First-principles data

* ZnInAlO₄ (Imma, orthorhombic), Zn_Al⁰ defect, calculated in a cell of 28 atoms: DFT (PBEsol) (remark: doubtful: the moment doesn't fit the electron count, so bands are partly filled on this k-mesh) net magnetic moment of the simulation cell (spin only) 0.835 Bohr magnetons, largest atomic spin magnetic moment 0.080 Bohr magnetons
* In4Sb3As (P-43m), Pb substituting for In, 1 in 16: r2SCAN meta-GGA (remark: doubtful) net magnetic moment of the simulation cell (spin only) 0.250 Bohr magnetons, largest atomic spin magnetic moment 0.035 Bohr magnetons
* BN (P-6m2), neutral N vacancy (site 2 of 2), 36-atom cell: r²SCAN+rVV10 net magnetic moment of the simulation cell (spin only) 1 Bohr magnetons, largest atomic spin magnetic moment 0.104 Bohr magnetons
* GaAl₂N₃ (P3m1, trigonal), V_Al⁰ defect (site 4 of 4), calculated in a cell of 48 atoms: DFT (PBE) net magnetic moment of the simulation cell (spin only) 2.915 Bohr magnetons, largest atomic spin magnetic moment 0.442 Bohr magnetons
* layered α-lithium metaaluminate, V_Al⁰ defect, calculated in a cell of 64 atoms: r2SCAN meta-GGA net magnetic moment of the simulation cell (spin only) 3 Bohr magnetons, largest atomic spin magnetic moment 0.371 Bohr magnetons
* Ca₂AuAs (Immm, orthorhombic), V_As⁰ defect, biaxial ε∥ = -3%, (110) plane in the ordered lattice's basis, cell size 32 atoms: DFT-LDA (remark: doubtful: a missing or small moment may come from starting with too little spin, or none) net magnetic moment of the simulation cell (spin only) 0.000 Bohr magnetons, largest atomic spin magnetic moment 0.000 Bohr magnetons
* InAl₃O₆ (Cm, monoclinic), N_O defect (site 4 of 6), x_N = 5.56%: WC net magnetic moment of the simulation cell (spin only) 1 Bohr magnetons, largest atomic spin magnetic moment 0.510 Bohr magnetons
* SiGe₃O₈ (C2, monoclinic), Cl_O defect (site 2 of 4), x_Cl = 12.5%: DFT (PBEsol) net magnetic moment of the simulation cell (spin only) 1 Bohr magnetons, largest atomic spin magnetic moment 0.215 Bohr magnetons
* nickel monoxide (R-3m, rhombohedral), Cu_Ni defect, substitution level 1/14: PBE+U net magnetic moment of the simulation cell (spin only) 1 Bohr magnetons, largest atomic spin magnetic moment 1.667 Bohr magnetons
* wurtzite aluminium nitride, Alᵢ⁰ defect, calculated in a cell of 36 atoms: DFT-LDA (remark: doubtful) net magnetic moment of the simulation cell (spin only) 0.180 Bohr magnetons, largest atomic spin magnetic moment 0.027 Bohr magnetons
* HfSn₃O₈ (C222, orthorhombic), V_Sn⁰ defect (site 2 of 2), calculated in a cell of 36 atoms: r2SCAN meta-GGA net magnetic moment of the simulation cell (spin only) 4 Bohr magnetons, largest atomic spin magnetic moment 0.816 Bohr magnetons
* dipotassium pentafluoroaluminate (P4/mmm, tetragonal), Hg_Al defect, substitution level 1/4: PBE+D3(BJ) net magnetic moment of the simulation cell (spin only) 1 Bohr magnetons, largest atomic spin magnetic moment 0.260 Bohr magnetons
* Y₆InAlN₈ (C2/m, monoclinic), C_N defect (site 3 of 4), x_C = 12.5%: DFT (PBEsol) net magnetic moment of the simulation cell (spin only) 0.928 Bohr magnetons, largest atomic spin magnetic moment 0.411 Bohr magnetons
* Mg₄ZnO₅ (R-3m, rhombohedral), Cu_Zn defect, substitution level 1/4: DFT (PBE) net magnetic moment of the simulation cell (spin only) 1.001 Bohr magnetons, largest atomic spin magnetic moment 0.598 Bohr magnetons
* Y2TaNbO8 (C2), neutral Nb-on-Y antisite (site 2 of 2), 24-atom cell: DFT (PBE) net magnetic moment of the simulation cell (spin only) 1.999 Bohr magnetons
* AlB₂N₃ (Cmc2₁, orthorhombic), Nᵢ⁰ defect, calculated in a cell of 48 atoms: DFT-LDA net magnetic moment of the simulation cell (spin only) 1 Bohr magnetons, largest atomic spin magnetic moment 0.420 Bohr magnetons
* Li₄SrSe₂I₂ (P4/mmm, tetragonal), V_I⁰ defect (8-fold site), calculated in a cell of 36 atoms: DFT (PBEsol) net magnetic moment of the simulation cell (spin only) 1 Bohr magnetons, largest atomic spin magnetic moment 0.008 Bohr magnetons
* Li₄MoCrO₈ (Amm2, orthorhombic), Zn_Li defect (site 1 of 3), substitution level 1/8: optB88-vdW+U net magnetic moment of the simulation cell (spin only) 0.999 Bohr magnetons, largest atomic spin magnetic moment 1.036 Bohr magnetons
* KCrS2 (R-3m), Sr substituting for K, 14.3% Sr: r2SCAN meta-GGA net magnetic moment of the simulation cell (spin only) 22 Bohr magnetons, largest atomic spin magnetic moment 3.223 Bohr magnetons
* In₃Al₃As₂Sb₄ (P3m1, trigonal), V_Al⁰ defect (site 2 of 3), calculated in a cell of 48 atoms: r2SCAN meta-GGA (remark: doubtful: the moment doesn't fit the electron count, so bands are partly filled on this k-mesh) net magnetic moment of the simulation cell (spin only) 0.778 Bohr magnetons, largest atomic spin magnetic moment 0.073 Bohr magnetons
* barium zirconium oxide (Cmmm, orthorhombic), N_O defect (site 2 of 2), doped with 8.33% nitrogen and biaxially strained by +0.8% in the (110) plane: DFT (PBE) net magnetic moment of the simulation cell (spin only) 1 Bohr magnetons, largest atomic spin magnetic moment 0.466 Bohr magnetons
* TiSiC₂ (P3m1, trigonal), V_C⁰ defect (next to 3 Si and 1 Ti), biaxial ε∥ = -1.5%, (0001) plane in the ordered lattice's basis, cell size 32 atoms: DFT (PBEsol) (remark: doubtful: the moment doesn't fit the electron count, so bands are partly filled on this k-mesh) net magnetic moment of the simulation cell (spin only) 0.622 Bohr magnetons, largest atomic spin magnetic moment 0.109 Bohr magnetons
* GeSiO₄ (Cmmm, orthorhombic), Cl_O defect (next to 1 Ge and 2 Si), substitution level 1/16: DFT (PBEsol) (remark: doubtful: the moment doesn't fit the electron count, so bands are partly filled on this k-mesh) net magnetic moment of the simulation cell (spin only) 0.526 Bohr magnetons, largest atomic spin magnetic moment 0.145 Bohr magnetons
* β-Ge3N4 (P63/m), Al substituting for Ge, 1 in 12: DFT (PBE) (remark: doubtful: the moment doesn't fit the electron count, so bands are partly filled on this k-mesh) net magnetic moment of the simulation cell (spin only) 0.831 Bohr magnetons, largest atomic spin magnetic moment 0.086 Bohr magnetons
* GeSi₂O₆ (C2, monoclinic), Bi_Ge defect, substitution level 1/4: DFT (PBEsol) net magnetic moment of the simulation cell (spin only) 1 Bohr magnetons, largest atomic spin magnetic moment 0.141 Bohr magnetons
* SnSi₂ (P3m1, trigonal), V_Si⁰ defect (next to 1 Si and 3 Sn), calculated in a cell of 24 atoms: optB88-vdW (remark: doubtful) net magnetic moment of the simulation cell (spin only) 0.229 Bohr magnetons, largest atomic spin magnetic moment 0.119 Bohr magnetons
* potassium iodide (Fm-3m, cubic), Te_I defect, substitution level 1/16: vdW-DF-C09 net magnetic moment of the simulation cell (spin only) 1 Bohr magnetons, largest atomic spin magnetic moment 0.798 Bohr magnetons
* ScInN₂ (Pmn2₁, orthorhombic), V_Sc⁰ defect, calculated in a cell of 32 atoms: DFT (PBEsol) net magnetic moment of the simulation cell (spin only) 3 Bohr magnetons, largest atomic spin magnetic moment 0.604 Bohr magnetons
* copper chromium disulfide (R3m, rhombohedral), Cu_S⁰ defect (4-fold site), calculated in a cell of 28 atoms: DFT (PBEsol) net magnetic moment of the simulation cell (spin only) 20.07 Bohr magnetons, largest atomic spin magnetic moment 2.777 Bohr magnetons
* AlSc₂N₃ (Immm, orthorhombic), C_N defect (site 2 of 2), x_C = 6.67%: AM05 (remark: doubtful) net magnetic moment of the simulation cell (spin only) 0.000 Bohr magnetons, largest atomic spin magnetic moment 0.000 Bohr magnetons
* Hf2ZrSe6 (C2/m), Bi substituting for Se (next to 3 Hf), 1 in 36: r²SCAN+D3(BJ)-ATM (remark: doubtful: the moment doesn't fit the electron count, so bands are partly filled on this k-mesh) net magnetic moment of the simulation cell (spin only) 0.556 Bohr magnetons, largest atomic spin magnetic moment 0.154 Bohr magnetons
* ZnSnSi₂O₇ (C2, monoclinic), Sb_Si defect, substitution level 1/6: r²SCAN+rVV10 (remark: doubtful) net magnetic moment of the simulation cell (spin only) 0.988 Bohr magnetons